DFT-r2SCAN run on tetragonal Cu4HfSc (P4/mmm, No. 123) finished: average atomic basin volume of scandium from Bader analysis = 10.7 Å³, average atomic basin volume of hafnium from Bader analysis = 14.1 Å³, average atomic basin volume of copper from Bader analysis = 16.1 Å³
DFT-r2SCAN run on orthorhombic Au2BiCa (Amm2, No. 38) finished: real relative permittivity (n² − k²) at 633 nm = -8.8, imaginary part of the relative permittivity at 633 nm = 26
r2SCAN+U run on tetragonal FeO6ScTe (P42nm, No. 102) finished: avg. Bader charge (Fe) = 2.00 e, avg. Bader charge (Sc) = 2.16 e, avg. Bader charge (Te) = 3.47 e, avg. Bader charge (O) = -1.27 e
DFT-r2SCAN run on trigonal BaCaCu2Ga2 (P-3m1, No. 164) finished: shear modulus G = 12.1 GPa, elastic modulus = 33.6 GPa, Poisson's ratio = 0.39, density = 5.30 g/cm^3, bulk modulus = 46.5 GPa, universal anisotropic index = 0.88